Q: What does r2SCAN+rVV10 give for a Co atom (bonded to 7 C, and to Ir of the surface) of intact adsorbed CoCp(CO)2 on Ir(111) with a quarter monolayer of O adsorbed at fcc hollows in a (2×2) pattern (coverage 0.98 × 10¹⁴ cm⁻²) (remark: at best metastable, as a reacted form is lower; a bond of the surface opens)?
A: The minimum Co–C bond length is 1.89 Å, the largest bond length d(Co–C) is 2.19 Å, the bond length between adsorbate Co and surface Ir is 2.71 Å and the height above the topmost non-hydrogen atom of the adsorbate-free surface is 1.0 Å.